{"compound": "gas-phase dissociation MoCl4(OEt)⁺ → MoCl3(OEt) + Cl⁺", "method": "ωB97M-V//ωB97X-D3(BJ)", "remark": "not checked against measurements; far from the other functionals; the ion is at best metastable", "energy change on dissociation at 0 K [eV]": 6.47}
{"compound": "gas-phase ion-pair formation e⁻ + TiCl(NMe2) → Ti(NMe2)⁺ + Cl⁻ + e⁻", "method": "ωB97M-V//ωB97X-D3(BJ)", "remark": "not checked against measurements", "thermochemical reaction threshold ΔE(0 K) [eV]": 7.37}
{"compound": "wurtzite-type Al0.67Sc0.33N with gallium substituted on 25% of the cation sites", "system": "unstressed, disorder represented by a single Al20Sc16Ga12N48 quasirandom cell", "method": "HSE06", "longitudinal wave velocity along the c axis at constant electric displacement [km s⁻¹]": 8.08}
{"compound": "polar o-phase (Pca21) Hf0.5Zr0.5O2 (110) film with 8 layers of metal ions and vacuum on both sides", "system": "polar axis along c, alternating Hf and Zr planes, 2 H2O adsorbed per 37 Å² surface cell on each side", "method": "r2SCAN+rVV10", "remark": "not checked against measurements; sensitive to the arrangement of H", "⟨dM–O⟩ for μ_3-O at the lower-E_vac surface [Å]": 2.09, "average Bader charge of O bonded to 3 cations at the surface with the lower vacuum level [e]": -1.32, "average bond length of OH bonded to 1 cation on the surface with the lower vacuum level [Å]": 1.99, "atoms-in-molecules (AIM) charge averaged over OH species bonded to 1 cation on the face with the lower-lying vacuum level [e]": -0.67, "average bond length of 2-fold cation-coordinated OH at the termination with the lower vacuum level [Å]": 2.18, "mean net charge per OH from Bader analysis (bound to 2 cations, lower-vacuum-level face) [e]": -0.70}